Compound  Space group  Case  Method  Remark  Result
InGaZnO4 in the amorphous state  -  Ga atom (neighbours O at 1.89, 1.90, 1.95, 2.02 and 2.03 Å; nearest metal Zn at 2.86 Å; 3.19 Å from the defect) at interstitial H (charge +1; as a hydroxyl; nearest metals Ga at 2.6 Å, In at 2.6 Å, Zn at 2.6 Å, Zn at 2.9 Å and Ga at 3.2 Å)  DFT-r2SCAN  such values missed their lab check; a learned potential made the glass; includes a lasting rearrangement of the glass  ⁷¹Ga quadrupolar coupling constant C_Q -14.8 MHz; asymmetry parameter η of the electric field gradient tensor 0.43
adsorbate-free Ge(001)-(2×1)  -  reaction Si2H6(g) → Si2H5* + H* (dissociative adsorption) at the two atoms of one dimer (bare Ge and bare Ge), 2.56 nm² cell  rev-vdW-DF2//r2SCAN+rVV10  r2SCAN+rVV10 missed its lab check on barriers  transition-state energy relative to the adsorbed state 0.57 eV; ΔETS with reactants at infinite separation as reference 0.14 eV; activation energy of the reverse reaction 1.55 eV; energetic span δE, max(Ej − Ei) with state j after state i 0.57 eV
monoclinic HfO2  -  N–N complex (N_{O}–N_{O}), charge +2, spin 1, on the O site with 3 Hf at a mean 2.08 Å and the O site with 3 Hf at a mean 2.08 Å, about C1 symmetry, nucleus: N with 1 N at 1.27 Å and 3 Hf at 2.26 to 2.35 Å, part of the defect, 1.27 Å from the atom with the most spin  DFT-HSE06  -  l = 1 component of the spin population in the atom's PAW sphere 0.464 electrons
dried a-SiO2 substrate with strained Si exposed at the surface and free OH at 1.4 groups/nm²  -  tricarbonyl(trimethylenemethane)ruthenium adsorbed on a full inhibitor layer of aniline (bound by aniline → C6H6N* + H*; 1.4 per nm²), less one molecule per cell,, 1.45 nm² cell  r2SCAN+rVV10  one patch of a glass that a learned potential made; the slab has a lower form  nearest-neighbour distance from the molecule's O to surface H 2.18 Å; height of the precursor Ru atom above the topmost heavy atom of the undisturbed layer 0.9 Å; Bader net charge of the adsorbate 0.01 e
an adlayer of atomic Br on Si-terminated Mo3Si(110)  -  1.35 nm² cell  rev-vdW-DF2  not checked against measurements; the surface itself rearranges  adlayer formation energy per adsorbate at 10.3/nm², with gas-phase Br2 as the reference state -1.23 eV
monoclinic β-Ga2O3 (C2/m) with 4.17% of the Ga atoms replaced by Nb (1.6×10²¹ cm⁻³)  -  periodic array of neutral dopants, site beside 6 O, at the undoped r2SCAN lattice, site symmetry m, no spin-orbit coupling  HSE06 on r2SCAN geometries  not checked against measurements; dopant states pin the Fermi level, so the carrier count is an estimate  EV(doped) − EV(undoped) with the host cores aligned -0.011 eV; remaining spectral weight at the top of the valence band 96 %; Nb contribution to the valence band maximum 0.1 %; VBM exchange splitting ΔEex (minority − majority) 0.016 eV; ΔEC on doping (host-core aligned) 0.150 eV; retained spectral weight at the conduction band minimum (CBM) 86 %
Zn cluster with 2 atoms on Ru(0001)  -  lowest heaped or upright form  r2SCAN+rVV10  the program warned about an electronic state  r_min(Zn-Zn) within the cluster 2.46 Å; shortest bond length to surface Ru 2.55 Å; sum of the Bader charges of the cluster atoms 0.33 e; net Hirshfeld spin moment of the cluster 0.0 μB; cluster–support adhesion energy, E_adh (gas-phase cluster fixed in the adsorbed geometry as reference, positive for binding) 2.82 eV
amorphous indium gallium zinc oxide (In:Ga:Zn = 1:3:2 in atomic ratio) with interstitial oxygen  -  at a site where it rests at charge 0 as a peroxide ion, with O bonded to Zn at 2.06 Å, In at 2.16 Å, Zn at 2.17 Å, and O bonded to Zn at 1.94 Å, Zn at 1.99 Å  DFT-HSE06  a learned potential made the glass; not checked against measurements, and a related check on crystals missed; one site in one model  (2-/0) defect level above the top of the valence band 1.49 eV
[GaF2(H2O)4]⁺ dissolved in water  -  octahedral, singlet  B3LYP-D4/C-PCM with 12 explicit outer waters  -  mean Ga–F bond distance 1.900 Å; mean gallium–oxygen distance for inner-sphere water ligands 2.016 Å; count of donated hydrogen bonds to outer-sphere water 8; total number of HBs accepted from the outer solvating waters 4
W(CH3)2* dissociation into W(CH3)* and CH3* on W(110)  -  -  harmonic transition-state theory on RPBE//rev-vdW-DF2  -  log10(kf/s⁻¹) at 200 °C 4.5; log10(kf/s⁻¹) at 300 °C 6.0; log10(kf/s⁻¹) at 400 °C 7.0; log10(k_rev/s⁻¹) at 300 °C, per site at unit coverages 5.5
surface dissociation step N2(ad) → 2 N(ad) on molybdenum(110) with a pre-existing fluorine coverage of 10.7 atoms per nm²  -  1.12 nm² cell  r2SCAN+rVV10//rev-vdW-DF2  not checked against measurements; the layer rearranges into a higher form than its reference, and a lower one may exist; the layer has a lower arrangement that the search missed  ΔE of reaction with adsorbates at infinite separation -1.95 eV
amorphous SiBCN network in which 8% of the atoms are hydrogen (simulation cell Si28B24N54C8H10)  -  one Ar atom, at one cell's lowest site, centred 3.04 Å from the nearest atom of the undisturbed glass, closest contact Ar to H 3.03 Å  r2SCAN on r2SCAN+rVV10 geometries  not checked against measurements; the glass is a bond-switching model  dissolution energy (referenced to the free gas, negative if favorable) -0.08 eV
As1 Ga1  -  vacancy–Si complex (Va_{As}–Si_{As}), charge 0  DFT-r2SCAN  such values missed their lab check, which had only other elements; one k-point can split like atoms by about 0.3 eV  initial-state Ga 2p core-level binding energy shift relative to the pristine crystal for an atom 1.6 Å from the defect center 0.12 eV; initial-state Ga 2p core-level binding energy shift relative to the pristine crystal for an atom 3.0 Å from the defect center 0.45 eV; initial-state ΔEB(Ga 2p), defective minus perfect crystal, for a single atom 3.1 Å from the defect centre (lower signed value of 2 site types there) -0.49 eV; initial-state Ga 2p core-level binding energy shift relative to the pristine crystal for an atom 3.1 Å from the defect center (higher value of 2 inequivalent site types at that distance) -0.39 eV; initial-state Ga 2p core-level binding energy shift relative to the pristine crystal for an atom 3.5 Å from the defect center 0.70 eV; initial-state Ga 2p core-level binding energy shift relative to the pristine crystal for an atom 3.8 Å from the defect center 0.45 eV
wurtzite AlN with Zn on 8.33% of the cation sites and Zr on 8.33% of the cation sites  -  (0001) film at -2% biaxial strain, one quasi-random Al40Zn4Zr4N48 cell  r2SCAN+rVV10  -  mean BEC of N perpendicular to c -2.62 e; average Born effective charge of N, ∥ c -2.79 e
amorphous Ga-Zn oxide (Ga:Zn = 1:1)  -  O atom (bonded to 2 Ga and 1 Zn; 2.89 Å from the defect) at an O vacancy (charge 0; the missing O was bonded to 2 Ga and 1 Zn; nearest metals Zn at 1.6 Å, Ga at 1.6 Å, Ga at 2.7 Å, Zn at 3.7 Å and Ga at 3.7 Å)  DFT-r2SCAN  such values missed their lab check; a learned potential made the glass  ¹⁷O quadrupolar coupling constant C_Q 5.60 MHz; asymmetry parameter η of the electric field gradient tensor 0.41
4H-SiC  -  F–F complex (F_{i}–F_{i}), 4H polytype, charge 0, C1 symmetry  RPBE at r2SCAN's lattice  -  fluorine–carbon bond distance in the defect center 1.591 Å; average F–Si distance over 2 Si neighbors of the defect F atom closest to Si 1.866 Å
supported Ir_2 cluster on bare α-Al2O3(0001)  -  lowest form found, unreacted with the surface  rev-vdW-DF2  the same calculation in r2SCAN+rVV10 missed its lab check; the flat form isn't level  cluster binding energy per atom vs. separated adatoms on the surface (positive = bound) 1.63 eV; detachment energy of one atom to an isolated adatom 3.26 eV; ΔE per atom relative to bulk metal 3.73 eV; energy released per atom on forming the adsorbed cluster from free gas-phase atoms (positive if exothermic) 3.97 eV
a-In–Ga–Zn–O with cation ratio In:Ga:Zn = 3:1:1  -  In atom (bonded to 6 O; 3.52 Å from the defect) at interstitial H (charge -1; as a hydroxyl; nearest metals In at 2.5 Å, Zn at 2.7 Å, In at 2.7 Å, In at 2.8 Å and Zn at 3.1 Å)  DFT-r2SCAN  such values missed their lab check, which had only other elements; a learned potential made the glass; it may ionize in a larger cell; metals trap two of the electrons, and in HSE06 such forms are almost never as stable as charge +1  QCC C_Q for In-115 167 MHz; asymmetry parameter η of the electric field gradient tensor 0.74
P replacing Si at the (113) twin boundary in C54-phase TiSi2  -  substituting for Si 2.7 Å from the boundary plane, one solute atom per 0.72 nm², with a the shortest axis and c the longest  DFT-r2SCAN  not checked against measurements  impurity segregation energy with respect to a substitutional lattice site in bulk TiSi2 (negative if bound) -0.02 eV
Sb substituting for Si at the (114)[1-10] symmetric tilt grain boundary in C11b MoSi2  -  substituting for Si 2.0 Å from the boundary plane, one solute atom per 0.81 nm²  DFT-r2SCAN  not checked against measurements  impurity segregation energy with respect to a substitutional lattice site in bulk MoSi2 (negative if bound) -0.86 eV
stepped Si(001)-(2×1) with rebonded SB steps, H-terminated except at the reaction site  -  reaction SiH3Cl(g) → SiH3* + Cl* (dissociative adsorption) at two neighbouring rebonded atoms at a step's foot (bare Si and bare Si), 4.73 nm² cell  transition-state theory on HSE06-D3(BJ)//r2SCAN+rVV10  r2SCAN+rVV10 missed its lab check on barriers  log10 of the number of barrier crossings per second per free site from the gas at 1 Torr, 400 °C 3.9; log10 of the number of barrier crossings per second per free site from the gas at 1 Torr, 600 °C 3.5; log10 of the number of barrier crossings per second per free site from the gas at 1 Torr, 800 °C 3.3; log10 of the number of barrier crossings per second per free site from the gas at 1 Torr, 1000 °C 3.3; log₁₀ of the first-order rate constant for reaction from the adsorbed state, in s⁻¹, at 400 °C 10.7; log₁₀ of the first-order rate constant for reaction from the adsorbed state, in s⁻¹, at 600 °C 10.9
Ir  Fm-3m  manganese on the iridium sublattice at the γus configuration for (111) slip by 1/6[11-2]  DFT-r2SCAN  -  magnetic moment of Mn at the site nearest the fault plane 3.51 μB; m_Mn away from the fault (bulk-like site) 3.41 μB
MeOH adsorbed on bare β-Si3N4(0001)  -  coverage 0.67 per nm², reacted: split into CH3O (on Si) and H (on N), 1 O-H bond opened  rev-vdW-DF2//r2SCAN+rVV10  not checked against measurements; the surface is metastable, as it has a lower form  reactive adsorption energy relative to the gas-phase molecule (negative = exothermic) -3.69 eV
Au2Be  I4/mmm  r2SCAN structure  HSE06 + Boltzmann transport with a constant relaxation time  the same calculation in r2SCAN missed its lab check on Hall coefficients for a constant mean free path; the mean Hall coefficient's sign depends on the scattering that is assumed  ordinary Hall coefficient R0 at 295 K in a weak field parallel to a (negative for electron-like carriers) -0.396 ×10⁻¹⁰ m³/C; low-field ordinary Hall coefficient RH at 295 K for B ∥ c 0.048 ×10⁻¹⁰ m³/C; ordinary Hall coefficient R0 in the weak-field limit at 295 K, averaged over directions (negative for electron-like carriers) -0.248 ×10⁻¹⁰ m³/C